First-principles data

simple cubic As was studied in optB88-vdW (remark: doubtful), where its bulk modulus equals 77 GPa. In experiments on As (R-3m), the bulk modulus is 59 GPa.
BeMgO2 [I-42d] was studied in PBEsol, where its Hill shear modulus equals 68.76 GPa, its E_Hill equals 180.2 GPa, its C11 equals 254.9 GPa, its C12 equals 119.8 GPa and its C13 equals 141.2 GPa.
Within HSE06, Mn2Cl2BrI [R3m] (+1% uniaxial strain along [0001]) is found to have a total magnetic moment per atom of 1.67 Bohr magnetons per atom.
Within r2SCAN, CrNTi2 [R3m] is found to have a total magnetic moment per atom of 0.67 Bohr magnetons per atom.